Computed values

compound & space group & case & theory & mean atomic volume [Å^3/atom] \\
\hline
PdPt$_3$Te$_4$ & Cm, #8 & +2% isotropic strain within the (010) plane & PBE+D3(BJ) & 22.7 \\